Calculated properties

According to PET-OMat-S (machine-learned potential), CaBi$_{2}$S$_{4}$ (Cmcm, orthorhombic) has an E$_{f}$ of -0.8 eV per atom.
According to PET-OMat-S (machine-learned potential), Pb$_{4}$CdSTe$_{4}$ (R3m, rhombohedral) has an E$_{f}$ of -0.4 eV per atom.
At the SCAN level, NbMnFeSn (F$\bar{4}$3m, cubic) shows an E$_{f}$ of 0.0 eV per atom.
According to HSE06 hybrid DFT, TaNbPd$_{2}$ (P4/mmm, tetragonal) has an E$_{f}$ of -0.4 eV per atom.